Cu2Au2Sn (R-3m) by vdW-DF-cx -> mass density 13.27 g/cm3, decomposition energy ΔEd (compound minus competing phases) 86 meV atom⁻¹, DOS at the Fermi level 0.27 per eV per atom
Sc6MoO12 (R-3) by r2SCAN meta-GGA -> mass density 4.31 g/cm3, decomposition energy ΔEd (compound minus competing phases) 9 meV atom⁻¹, atomization energy per atom 6.86 eV atom⁻¹
Al2Si2O7 (Fdd2) by r2SCAN meta-GGA -> mass density 3.25 g/cm3, decomposition energy ΔEd (compound minus competing phases) 48 meV atom⁻¹, atomization energy per atom 6.42 eV atom⁻¹ [observed: Al2Si2O7 (metakaolinite): density = 2.6 g/cm³ (298 K)]
ZrPd5Si (P4/mmm) by r2SCAN meta-GGA -> mass density 9.86 g/cm3, decomposition energy ΔEd (compound minus competing phases) -16 meV atom⁻¹, atomization energy per atom 5.20 eV atom⁻¹, DOS at the Fermi level 0.25 per eV per atom
MgZr4N6 (C2/c) by r2SCAN meta-GGA -> mass density 5.57 g/cm3, decomposition energy ΔEd (compound minus competing phases) 46 meV atom⁻¹, atomization energy per atom 6.53 eV atom⁻¹
Ni(ClO3)2 (nickel(II) chlorate) (P21) by r²SCAN+U -> mass density 3.04 g/cm3, decomposition energy ΔEd (compound minus competing phases) 72 meV atom⁻¹
CaPdO3 (Cmcm) by r2SCAN meta-GGA -> mass density 5.76 g/cm3, decomposition energy ΔEd (compound minus competing phases) 8 meV atom⁻¹, atomization energy per atom 4.62 eV atom⁻¹
Sc2NbN3 (P-3m1) by r2SCAN meta-GGA -> mass density 5.64 g/cm3, decomposition energy ΔEd (compound minus competing phases) 80 meV atom⁻¹, atomization energy per atom 6.70 eV atom⁻¹, DOS at the Fermi level 0.21 per eV per atom
BaNiO3 (Pnma) by r2SCAN meta-GGA -> mass density 6.12 g/cm3, decomposition energy ΔEd (compound minus competing phases) -106 meV atom⁻¹, atomization energy per atom 5.00 eV atom⁻¹
TiPt6Sn (I4/mmm) by r2SCAN meta-GGA -> mass density 17.68 g/cm3, decomposition energy ΔEd (compound minus competing phases) 28 meV atom⁻¹, atomization energy per atom 5.87 eV atom⁻¹, DOS at the Fermi level 0.24 per eV per atom
CuMn2P2N5 (Cmc21) by r²SCAN+U -> mass density 4.74 g/cm3
La5W2O12 (C2/m) by r²SCAN+U -> mass density 7.13 g/cm3, decomposition energy ΔEd (compound minus competing phases) 29 meV atom⁻¹
Li2MgHg (Fm-3m) by r2SCAN meta-GGA -> mass density 5.65 g/cm3, decomposition energy ΔEd (compound minus competing phases) 40 meV atom⁻¹, atomization energy per atom 1.60 eV atom⁻¹, DOS at the Fermi level 0.31 per eV per atom
Ba3MgTe2S3 (P-62m) by r²SCAN+rVV10 -> mass density 4.82 g/cm3, decomposition energy ΔEd (compound minus competing phases) 27 meV atom⁻¹, atomization energy per atom 4.44 eV atom⁻¹
Ti7O13 (P-1) by r²SCAN+U -> mass density 4.23 g/cm3, decomposition energy ΔEd (compound minus competing phases) 3 meV atom⁻¹
RbSbTe4 (P-1) by r²SCAN+rVV10 -> mass density 5.11 g/cm3, decomposition energy ΔEd (compound minus competing phases) 60 meV atom⁻¹, atomization energy per atom 2.62 eV atom⁻¹